Formula	Space group	Functional	Result
AcIn(PO4)2	P-3	r2SCAN shifted to the HSE06 gap	refractive index at long wavelengths 1.72; electronic permittivity 2.94; refractive index at 589 nm 1.73; birefringence at long wavelengths 0.033; birefringence at 589 nm 0.035; Abbe number 68
ErAgSi	P-62m	DFT-r2SCAN	field gradient Vzz (Ag) -1.73 ×10²¹ V/m²; field gradient's asymmetry (Ag) 0.06